Compound & System & Functional & Remark & Quadrupole coupling C_Q of ¹⁷O [MHz] \\
\hline
a-InGaZnO4 (cooling rate 3 K/ps) & O atom (bonded to 2 In and 1 Zn; 3.79 Å from the defect) at an O vacancy holding one H (charge -1; as H on metal; the missing O was bonded to 2 Ga and 2 Zn; nearest metals Zn at 1.3 Å, Zn at 1.6 Å, Ga at 2.3 Å, In at 2.8 Å and Ga at 3.2 Å) & LAK on r2SCAN geometries & such values missed their lab check; a learned potential made the glass; it may ionize in a larger cell; metals trap two of the electrons, and in HSE06 such forms are almost never as stable as charge +1 & 4.30 \\